Computed values

We ran r2SCAN meta-GGA on VCrBC (space group Cmcm) and found that its shear modulus is 218 GPa and its Young's modulus is 530 GPa.
We ran r2SCAN+U on Cr3F7 (space group P-1) and found that its largest atomic moment is 2.92 μB, its magnetisation is 0.00 T and its lead of parallel spins over the best other order is -77 meV per magnetic atom.
When NdSbO4 (space group P21/c) is calculated with r2SCAN meta-GGA, the density is 6.85 g/cm³.
When SmGaSb2 (C2221) is measured, the density is 7.467 g/cm³ (orthorhombic, single crystal, calculated from lattice parameters, X-ray). We ran r2SCAN meta-GGA on SmGaSb2 (space group C2221) and found that its density is 7.33 g/cm³ and its states at Fermi level is 0.209 per eV per atom.
When NaInS2 (space group P2/m) is calculated with r2SCAN+rVV10, the formation energy is -1.08 eV/atom.
We ran r2SCAN meta-GGA on ThSCl (space group Pmmn) and found that its volume is 29.6 Å³/atom.
We ran r2SCAN meta-GGA on CaCoO3 (space group Pm-3m) and found that its density is 4.75 g/cm³, its cohesive energy is 4.98 eV/atom and its states at Fermi level is 0.528 per eV per atom.
We ran r2SCAN+U on KCoO2 (space group P212121) and found that its largest atomic moment is 2.70 μB, its magnetisation is 0.00 T and its lead of parallel spins over the best other order is -250.1 meV per magnetic atom.
When BaPtP (space group P213) is calculated with DFT (PBE), the formation energy is -1.12 eV/atom.
We ran r2SCAN meta-GGA on Ag2ScVS4 (space group C2/m) and found that its formation energy is -1.09 eV/atom.
We ran r2SCAN meta-GGA on U2ReC2 (space group I4/mmm) and found that its formation energy is -0.18 eV/atom.
We ran r2SCAN+U on La2NiPtO6 (space group R-3) and found that its largest atomic moment is 1.66 μB, its magnetisation is 0.00 T and its lead of parallel spins over the best other order is -9 meV per magnetic atom.